First-principles data

crystal	space group	theory	result
(40-1) Cu2 Te3 Ti1 surface	C2/m, No. 12	r2SCAN meta-GGA	surface energy γ 0.2 J m-2
Ag1 Cd1 Ga1 Te3	C222_1, No. 20	DD-RSH-CAM with spin-orbit coupling	calculated band gap Eg 1.4 eV
Ca1 Eu1 In1	Pnma, No. 62	r2SCAN meta-GGA	maximum magnetic moment on an individual atom 7.00 Bohr magnetons; μ0M 0.00 T; abs(P(EF)) 0.00 %; energy gain of the FM state over the most stable alternative spin configuration -21.1 meV per magnetic atom
(110) pyrite-type RhTe2 surface	-	r2SCAN+rVV10	electron work function 4.9 eV